Ru2Ge3 [P-4c2], Zn substituting for Ge (5-fold site), 1 in 24 / PBEsol / substitution energy 1.58 eV
strontium zirconate (SrZrO3) [No. 12], neutral Zr self-interstitial (Zr_i), 40-atom simulation cell / PBEsol (remark: doubtful: the moment doesn't fit the electron count, so bands are partly filled on this k-mesh) / total magnetization of the cell 0.906 Bohr magnetons / largest local magnetic moment (spin contribution) 0.218 Bohr magnetons
W5Ag [No. 65] / mBEEF (remark: doubtful: it includes the strain energy of another functional's geometry) / ΔHf 0.49 eV/atom
Ba2SbSnP (010) [No. 11], d_slab = 9.2 Å / HSE06 / average nearest-neighbor distance ⟨dNN⟩ 2.830 Å / film thickness t from the outermost nuclear positions 7.447 Å / shortest interatomic distance 2.458 Å
Ta2Se5 [Pmmn] / rev-vdW-DF2 / ΔHf -0.40 eV/atom
Rh3Ni [No. 221], substitutional Zn impurity at the Ni site (Zn_Ni), 1 in every 8 substituted / HSE12s / mean density of states in a window of roughly ±0.4 eV centred on EF 0.614 states/eV per atom / spin polarisation in the vicinity of the Fermi level -23.49 % / largest local magnetic moment (spin contribution) 1.516 Bohr magnetons
YWAs3 [No. 11] / r2SCAN / average bond length from W to its 5 closest atoms 2.466 Å
TaNbCo2 (010) [No. 11], d_slab = 3.9 Å / r2SCAN / electron work function 4.49 eV
Ta2VMo3 (101) [No. 123], d_slab = 11.9 Å / PBEsol / surface formation energy 3.38 J/m^2
CdZnSeTe [Cc], (010) surface, 17.2 Å film / r2SCAN / surface formation energy 0.33 J/m^2
Zn3Cd3B2P2O14 [No. 1] / r2SCAN (remark: doubtful) / harmonic mean of the directional hole effective masses 3.113 m0
Rh2AgSn4 (10-11) [No. 166], d_slab = 7.3 Å / HSE06 / mean density of states in a window of roughly ±0.2 eV centred on EF 0.400 states/eV per atom
MgNi6Ga8 [R-3], neutral Ni interstitial, 30-atom cell, from the pure elements / PBEsol / ΔEf -0.32 eV
Nb14MoIn [No. 123], substitutional Ta impurity at the Nb site (Ta_Nb) (site 2 of 5), 1 in every 28 substituted / r2SCAN-L (remark: doubtful: it includes the strain energy of another functional's geometry) / substitution energy 0.03 eV
Na2TlInS4 [No. 10], substitutional Se impurity at the S site (Se_S) (next to 2 In, 3 Na and 1 Tl), 1 in every 16 substituted / r2SCAN+D3(BJ)+SOC / substitution energy 0.33 eV
Ti3Ir2NiGa3 [P-62m] / MACE-MPA-0 (machine-learned potential) (remark: without LO-TO splitting) / maximum zone-center phonon frequency (no LO-TO splitting) 232 cm-1